{"formula": "m-HfO2", "case": "palladium substitutional on hafnium (Pd_{Hf}), charge +1, spin 1/2, about C1 symmetry, nucleus: O with 1 Pd at 1.97 Å and 3 Hf at 2.16 to 2.30 Å, 3.97 Å from the atom with the most spin", "xc": "hybrid DFT (HSE06)", "principal ¹⁷O hyperfine value (smallest in size) [MHz]": -0.05, "principal ¹⁷O hyperfine value (middle in size) [MHz]": 2.73, "principal ¹⁷O hyperfine value (largest in size) [MHz]": 9.83, "core-polarization part of the isotropic ¹⁷O hyperfine coupling [MHz]": -1.43}
{"formula": "corundum (Al2O3)", "case": "rhenium substitutional on aluminum (Re_{Al}), charge +1, spin 3/2, about C3 symmetry, nucleus: O with 3 Al at 1.88 to 2.07 Å and 1 Re at 2.02 Å, 2.02 Å from the atom with the most spin, mean of 3 alike", "xc": "hybrid DFT (HSE06)", "principal ¹⁷O hyperfine value (smallest in size) [MHz]": -2.29, "principal ¹⁷O hyperfine value (middle in size) [MHz]": 3.04, "principal ¹⁷O hyperfine value (largest in size) [MHz]": -5.01, "core-polarization part of the isotropic ¹⁷O hyperfine coupling [MHz]": 1.96}
{"formula": "baddeleyite (ZrO2)", "case": "scandium–carbon complex (Sc_{Zr}–C_{O}), charge 0, spin 1/2, on the O site with 3 Zr at a mean 2.09 Å, about C1 symmetry, nucleus: O with 3 Zr at 2.01 to 2.11 Å, 2.82 Å from the atom with the most spin", "xc": "hybrid DFT (HSE06)", "remark": "this charge is never the stable one", "principal ¹⁷O hyperfine value (smallest in size) [MHz]": -4.54, "principal ¹⁷O hyperfine value (middle in size) [MHz]": -4.70, "principal ¹⁷O hyperfine value (largest in size) [MHz]": -12.0, "core-polarization part of the isotropic ¹⁷O hyperfine coupling [MHz]": 1.77}
{"formula": "hafnon (HfSiO4)", "case": "vacancy–boron complex (v_{O}–B_{Si}), charge +2, spin 1/2, about Cs symmetry, nucleus: O with 1 B at 1.34 Å and 2 Hf at 2.19 to 2.31 Å, 2.39 Å from the atom with the most spin, mean of 2 alike", "xc": "hybrid DFT (HSE06)", "principal ¹⁷O hyperfine value (smallest in size) [MHz]": 6.93, "principal ¹⁷O hyperfine value (middle in size) [MHz]": 7.24, "principal ¹⁷O hyperfine value (largest in size) [MHz]": -28.1, "core-polarization part of the isotropic ¹⁷O hyperfine coupling [MHz]": 9.60}